Computed values

formula & space group & system & theory & result \\
\hline
InAl$_5$As$_6$ & P$\bar{4}$m2 & Se$_{As}$ defect (site 2 of 3), site fraction 1/12 & r2SCAN meta-GGA & lattice parameter a 4.075 Å; lattice parameter c 17.16 Å; avg. dopant–NN distance (4 neighbors) 2.539 Å; relative change in volume per atom 0.142 % \\
V$_3$PdCu & I4mm & Cu$_{Pd}^{0}$ defect, 25-atom supercell, referenced to the pure elements & PET-MAD-S 1.6 (machine-learned potential) & energy of formation 0.71 eV \\